Compound  Space group  Method  Result
Pd2InGa  P21  DFT-r2SCAN  electrons per atom (filled shells, Ga 4s) 1.1; band centre from the Fermi level (filled shells, Ga 4s) -6.51 eV; electrons per atom (filled shells, Ga 4p) 2.1; band centre from the Fermi level (filled shells, Ga 4p) -3.59 eV
Nd3O3(PO4)  C2/m, No. 12  DFT-r2SCAN  electrons per atom (filled shells, Nd 5d) 1.2; band centre from the valence band top (filled shells, Nd 5d) -1.94 eV; electrons per atom (filled shells, P 3p) 1.0; band centre from the valence band top (filled shells, P 3p) -5.17 eV; electrons per atom (filled shells, O 2p) 4.9; band centre from the valence band top (filled shells, O 2p) -1.96 eV
CeAg3Br7  Cm, No. 8  r2SCAN+rVV10  electrons per atom (filled shells, Ag 4d) 9.9; band centre from the valence band top (filled shells, Ag 4d) -2.60 eV; electrons per atom (filled shells, Ce 5d) 2.0; electrons per atom (filled shells, Ce 4f) 1.0; band centre from the valence band top (filled shells, Ce 4f) -1.42 eV; electrons per atom (filled shells, Br 4p) 5.4
VMoNi2  P4/mmm, No. 123  DFT-r2SCAN  electrons per atom (filled shells, V 3d) 3.9; band centre from the Fermi level (filled shells, V 3d) -2.16 eV; electrons per atom (filled shells, Mo 4d) 5.5; band centre from the Fermi level (filled shells, Mo 4d) -2.90 eV; electrons per atom (filled shells, Ni 3d) 8.8; band centre from the Fermi level (filled shells, Ni 3d) -2.44 eV
BaFeAl4  Pmma, No. 51  DFT-r2SCAN  electrons per atom (filled shells, Ba 5p) 5.9; band centre from the Fermi level (filled shells, Ba 5p) -13.66 eV; electrons per atom (filled shells, Fe 3d) 7.0; band centre from the Fermi level (filled shells, Fe 3d) -2.19 eV; electrons per atom (filled shells, Al 3p) 2.3; band centre from the Fermi level (filled shells, Al 3p) -3.09 eV
BaLaNi2Ge4  Amm2, No. 38  DFT-r2SCAN  electrons per atom (filled shells, Ni 3d) 8.9; band centre from the Fermi level (filled shells, Ni 3d) -1.92 eV; electrons per atom (filled shells, Ge 4s) 1.5; band centre from the Fermi level (filled shells, Ge 4s) -8.44 eV; electrons per atom (filled shells, Ge 4p) 3.0; band centre from the Fermi level (filled shells, Ge 4p) -2.71 eV
Fe4(C2O4)(PO4)2·2H2O  P21/c, No. 14  r2SCAN+U+rVV10  electrons per atom (filled shells, Fe 3d) 6.2; band centre from the valence band top (filled shells, Fe 3d) -3.24 eV; electrons per atom (filled shells, H 1s) 0.4; band centre from the valence band top (filled shells, H 1s) -8.64 eV; electrons per atom (filled shells, C 2p) 1.5; band centre from the valence band top (filled shells, C 2p) -7.19 eV
KYP2Se6  P212121  r2SCAN+rVV10  electrons per atom (filled shells, K 3p) 6.0; band centre from the valence band top (filled shells, K 3p) -13.02 eV; electrons per atom (filled shells, Y 4d) 1.7; electrons per atom (filled shells, P 3p) 3.0; electrons per atom (filled shells, Se 4p) 4.5; band centre from the valence band top (filled shells, Se 4p) -1.95 eV
Na4PaNp3N8  R-3m  DFT-r2SCAN  electrons per atom (filled shells, Pa 6d) 1.9; band centre from the Fermi level (filled shells, Pa 6d) -3.79 eV; electrons per atom (filled shells, Pa 5f) 1.5; band centre from the Fermi level (filled shells, Pa 5f) -2.53 eV; electrons per atom (filled shells, Np 6d) 1.8; band centre from the Fermi level (filled shells, Np 6d) -3.70 eV
Ti4In2C  I41/amd, No. 141  DFT-r2SCAN  electrons per atom (filled shells, Ti 3d) 2.9; band centre from the Fermi level (filled shells, Ti 3d) -1.89 eV; electrons per atom (filled shells, In 5s) 1.2; band centre from the Fermi level (filled shells, In 5s) -6.40 eV; electrons per atom (filled shells, In 5p) 2.6; band centre from the Fermi level (filled shells, In 5p) -2.77 eV
Li2BeCl4  Pnma, No. 62  DFT-r2SCAN  electrons per atom (filled shells, Cl 3p) 5.5; band centre from the valence band top (filled shells, Cl 3p) -1.39 eV
Fr2TaOCl5  I4mm, No. 107  r2SCAN+rVV10  electrons per atom (filled shells, Ta 5d) 2.7; band centre from the valence band top (filled shells, Ta 5d) -2.82 eV; electrons per atom (filled shells, O 2p) 4.7; band centre from the valence band top (filled shells, O 2p) -1.99 eV; electrons per atom (filled shells, Cl 3p) 5.5; band centre from the valence band top (filled shells, Cl 3p) -1.48 eV